Calculated properties

| Formula | Symmetry | Method | Result |
|---|---|---|---|
| thortveitite-type Zn$_2$P$_2$O$_7$ | - | HSE06+BSE | reflectance at 589 nm 8.552 %; refractive index at 589 nm 1.827 |
| tetragonal Co$_2$Al$_3$ | #139 | DFT-PBEsol | reflectance at 589 nm 49.88 %; refractive index at 589 nm 3.575; extinction coefficient at 589 nm 2.757; refractive index at 193 nm 1.372; extinction coefficient at 193 nm 2.465 |